DFT results

HfTiO4 (I41/amd); r2SCAN+U; net spin moment: 0.00 Bohr magnetons per atom
ScHf3B8 (P6/mmm); r2SCAN; net spin moment: 0.00 Bohr magnetons per atom
hexagonal Y₃LaSrGe₃O₁₃ (P6₃, No. 173); r2SCAN; formation energy per atom: -3.00 eV per atom
trigonal Al₂MgC₂ (P3̄m1, No. 164), temperature: 300; Boltzmann equation in PET-MAD, on a structure that the potential relaxed and DFT didn't; κ_C/(κ_P + κ_C) at 300 K (phonon BTE, ML potential): 1.92 %; four-phonon scattering fraction for heat-carrying phonons at 300 K (BTE, MLIP): 7.7 %; MLIP-BTE mean free path Λ_50 at 50% thermal conductivity accumulation at 300 K: 30.4 nm; a-axis lattice thermal conductivity at 300 K (BTE, machine-learned potential): 22.37 W/(m K); bb component of the lattice thermal conductivity tensor at 300 K (BTE with MLIP force constants): 22.37 W/(m K); lattice thermal conductivity κ_L in the c direction at 300 K from the phonon BTE with a machine learning interatomic potential: 16.78 W/(m K)